compound & space group & system & method & remark & isotropic ⁶⁹Ga hyperfine coupling a [MHz] & axial ⁶⁹Ga hyperfine coupling b (A∥ = a + 2b) [MHz] \\
\hline
wurtzite gallium nitride & P6$_3$mc, No. 186 & $\mathrm{Fe_{i}}$ defect, charge +2, spin 2, about Cs symmetry, nucleus: Ga with 4 N at 1.93 to 1.98 Å, 4.06 Å from the atom with the most spin, mean of 2 alike & PBEsol on HSE06 geometries & the isotropic part lacks core polarization & 28.2 & 2.06 \\